Simulation summary

Task: estimate the r2SCAN result for Y4MgRu2Zn in R-3m.
Answer: plasma frequency 4.03 eV, rms Fermi velocity 4.95 ×10⁵ m/s, resistivity times mean free path 15.3 ×10⁻¹⁶ Ω m², lowest plasma frequency 3.87 eV, highest plasma frequency 4.10 eV and resistivity times mean free path along best axis 14.7 ×10⁻¹⁶ Ω m²